Q: What does r2SCAN ΔSCF give for an Ir-on-Ti substitution (Ir_Ti) in antiferrodistortive STO (charge -1, atom: Ti with 6 O at 1.88 to 1.98 Å, 3.9 Å from the defect) (remark: such values missed their lab check, which had only other elements)?
A: The Ti 2p binding energy shift with respect to the pristine bulk is -0.50 eV, the Ti 2p BE shift due to initial-state effects, relative to the perfect lattice is -0.17 eV and the final-state contribution to the Ti 2p core-level shift relative to the perfect crystal is -0.33 eV.

Q: What does a mean-field microkinetic model on r2SCAN+rVV10//rev-vdW-DF2 (worse than guessing on published processes) give for thermal ALD of CuAl on Al/Cu-terminated η2-CuAl(001) (axes b < c < a) from Cu(hfac)(vtms), then AlCl3, then H2 (doses: 10 Pa for 2 s then 100 Pa for 10 s then 100 Pa for 10 s, with 5 s purges, hfac: hexafluoroacetylacetonate, vtms: vinyltrimethylsilane, SiC5H12) (remark: this model missed its lab check; the precursor already loosens a ligand as it lands; the model has no sink for the precursor's carbon, so any that stays limits growth; saturation is unsure, as dense layers rebuild the surface; no growth of CuAl, with solid Al2O3 favoured; that may be false, as this functional puts deposition too far uphill)?
A: The net Al growth per cycle at 100 °C is 0.00 atoms/nm², the net Cu growth per cycle at 100 °C is 0.00 atoms/nm², the net Al growth per cycle at 200 °C is 0.00 atoms/nm², the net Cu growth per cycle at 200 °C is 0.00 atoms/nm², the net Al growth per cycle at 300 °C is 0.00 atoms/nm² and the net Cu growth per cycle at 300 °C is 0.0061 atoms/nm².

Q: What does r2SCAN with HSE06 band edges give for a Se-on-O substitution (Se_O) in wurtzite beryllium oxide (dopant-favourable growth limit, (Δμ_Se, Δμ_O) = (0, -4.08) eV with respect to the elements) (remark: not converged with the cell's size; not checked against measurements)?
A: The formation energy in the +2 charge state with the Fermi level at the valence band maximum is 0.69 eV, the formation energy in the +1 charge state with the Fermi level at the valence band maximum is 2.46 eV, the formation energy in the 0 charge state with the Fermi level at the valence band maximum is 4.88 eV, the formation energy in the -1 charge state with the Fermi level at the valence band maximum is 14.03 eV, the formation energy in the -2 charge state with the Fermi level at the valence band maximum is 22.80 eV and the formation energy for E_F in the middle of the band gap is 4.88 eV.

Task: estimate the r2SCAN+rVV10 result for an antiparallel bilayer of H-WTe2 on HfS2 with its upper layer shifted 5/12 of the cell's long diagonal from AbC CbC stacking (sites lettered from the bottom, anions in capitals, strained to a common lattice, AbC AcA is at 1/3) (remark: not checked against measurements; rough, as the gap is nearly or fully closed).
Answer: energy relative to AbC AcA stacking 11.91 meV per unit cell, distance from the top atomic plane of the lower layer to the bottom atomic plane of the upper layer 3.339 Å and electrostatic potential jump from the vacuum below to the vacuum above 275.3 mV

Task: estimate the optB88-vdW//rev-vdW-DF2 result for Si2H6 adsorbed on Si-terminated C54-TiSi2(111) precovered with 3.9 (Cp) per nm² (1.82 nm² cell) (remark: the layer has a lower arrangement that the search missed; a rough estimate, and no saddle).
Answer: penetration energy of the molecule through the preadsorbed layer vs. gas phase 0.71 eV

Task: estimate the PBEsol on HSE06 geometries result for a defect pair of a W-on-Hf substitution and H in an interstitial position (W_Hf–H_i) in monoclinic hafnia [P21/c, monoclinic] (charge 0, spin 1/2, about C1 symmetry, nucleus: W with 1 H at 1.64 Å and 7 O at 2.01 to 2.23 Å, part of the defect and with the most spin) (remark: transition-metal guests' couplings missed their lab check; much of the isotropic part may be the PAW potential's error; the PAW potential made test molecules' isotropic parts too large; the orbital term is left out, and may be large; the isotropic part lacks core polarization).
Answer: isotropic component of the ¹⁸³W hyperfine interaction -139 MHz

Task: estimate the HSE06 on r2SCAN geometries result for an O atom (bonded to 1 Ga and 3 Zn; 3.07 Å from the defect) at an O vacancy (charge 0; the missing O was bonded to 1 Ga and 3 Zn; nearest metals Zn at 1.5 Å, Zn at 1.6 Å, Zn at 1.6 Å, Ga at 2.6 Å and Zn at 3.2 Å) in amorphous ternary oxide containing gallium and zinc in a mole ratio of 1 to 5 (remark: such values missed their lab check; a learned potential made the glass).
Answer: ¹⁷O quadrupole coupling C_Q (eQV_zz/h) -3.07 MHz

Task: estimate the RPBE//rev-vdW-DF2 result for the reaction Ir(acac)3* → Ir(CH3C(O)CC(CH3)O)(acac)2* + H* on Ir(211) precovered with 2.2 Si per nm² (1.82 nm² cell, acac: acetylacetonate) (remark: the barrier may be far too high, as the path may not begin at the reactant's lowest pose).
Answer: transition-state energy relative to the gas-phase reactant 1.40 eV